Crystal  Symmetry  Theory  Result
Na2Li2NiTeO6  C2, #5  r2SCAN+U  mean Bader charge (Na) 0.86 e; mean Bader charge (Li) 0.91 e; mean Bader charge (Ni) 1.29 e; mean Bader charge (Te) 3.34 e; mean Bader charge (O) -1.36 e
PSe2  C2/m, #12  r2SCAN+rVV10  mean Bader charge (P) 0.42 e; mean Bader charge (Se) -0.21 e
Ba3Pb2BiO9  P-1, #2  r2SCAN  mean Bader charge (Ba) 1.60 e; mean Bader charge (Pb) 2.03 e; mean Bader charge (Bi) 2.38 e; mean Bader charge (O) -1.25 e
FeV2S4  P1, #1  r2SCAN  mean Bader charge (Fe) 1.16 e; mean Bader charge (V) 1.48 e; mean Bader charge (S) -1.03 e
HfW2O8  P-3m1, #164  r2SCAN+rVV10  mean Bader charge (Hf) 2.84 e; mean Bader charge (W) 3.00 e; mean Bader charge (O) -1.10 e
K2Ge3Te5  C2/m  r2SCAN+rVV10  mean Bader charge (K) 0.80 e; mean Bader charge (Ge) 0.43 e; mean Bader charge (Te) -0.58 e
Rb2MgBr4  P21/m, #11  r2SCAN+rVV10  mean Bader charge (Rb) 0.86 e; mean Bader charge (Mg) 1.68 e; mean Bader charge (Br) -0.85 e
Au5In4  C2/m, #12  r2SCAN  mean Bader charge (Au) -0.52 e; mean Bader charge (In) 0.65 e
HgNpSnCl6  P312, #149  r2SCAN+rVV10  mean Bader charge (Hg) 0.07 e; mean Bader charge (Np) 2.29 e; mean Bader charge (Sn) 1.38 e; mean Bader charge (Cl) -0.62 e
CuAmSe2  P3m1, #156  r2SCAN  mean Bader charge (Cu) 0.42 e; mean Bader charge (Am) 1.55 e; mean Bader charge (Se) -0.98 e
Li2RaMnV2O8  P-3, #147  r2SCAN+U  mean Bader charge (Li) 0.90 e; mean Bader charge (Ra) 1.65 e; mean Bader charge (Mn) 1.63 e; mean Bader charge (V) 2.24 e; mean Bader charge (O) -1.20 e
CaMg11Zn  C2/m, #12  r2SCAN  mean Bader charge (Ca) 1.32 e; mean Bader charge (Zn) -4.42 e
La6IO12  R-3, #148  r2SCAN  mean Bader charge (La) 2.14 e; mean Bader charge (I) 2.90 e; mean Bader charge (O) -1.31 e
YNbSn  P4/nmm, #129  r2SCAN  mean Bader charge (Y) 1.52 e; mean Bader charge (Nb) 0.30 e; mean Bader charge (Sn) -1.82 e
Sr2ThHfP4  P2/m, #10  r2SCAN+rVV10  mean Bader charge (Sr) 1.42 e; mean Bader charge (Th) 2.07 e; mean Bader charge (Hf) 1.99 e; mean Bader charge (P) -1.72 e
Ti13Ni2  P-1, #2  r2SCAN  mean Bader charge (Ti) 0.32 e; mean Bader charge (Ni) -2.09 e
CaY2CSb  P4/mmm, #123  r2SCAN  mean Bader charge (Ca) 1.32 e; mean Bader charge (Y) 1.59 e; mean Bader charge (C) -2.36 e; mean Bader charge (Sb) -2.15 e
Pa2Pu2S7  Cm, #8  r2SCAN  mean Bader charge (Pa) 2.25 e; mean Bader charge (Pu) 1.78 e; mean Bader charge (S) -1.15 e
perovskite ZnGeO3  Pnma, #62  r2SCAN  mean Bader charge (Zn) 1.38 e; mean Bader charge (Ge) 2.56 e; mean Bader charge (O) -1.31 e
PtCu2Zn6  P-3m1, #164  r2SCAN  mean Bader charge (Pt) -1.04 e; mean Bader charge (Cu) -0.05 e; mean Bader charge (Zn) 0.19 e
La4BiAs2P  P2/m, #10  r2SCAN+rVV10  mean Bader charge (La) 1.65 e; mean Bader charge (Bi) -1.48 e; mean Bader charge (As) -1.69 e; mean Bader charge (P) -1.75 e
BaRh2SnSb  P4/nmm, #129  r2SCAN  mean Bader charge (Ba) 1.26 e; mean Bader charge (Rh) -0.76 e; mean Bader charge (Sn) 0.27 e; mean Bader charge (Sb) 0.00 e
C4H8F2O6Pb2S2  C2/c, #15  r2SCAN+rVV10  mean Bader charge (Pb) 1.60 e; mean Bader charge (H) 0.05 e; mean Bader charge (C) -0.05 e; mean Bader charge (O) -1.40 e; mean Bader charge (S) 3.33 e; mean Bader charge (F) -0.80 e
HfZrFeRu  F-43m, #216  r2SCAN  mean Bader charge (Hf) 1.39 e; mean Bader charge (Zr) 1.44 e; mean Bader charge (Fe) -0.95 e; mean Bader charge (Ru) -1.89 e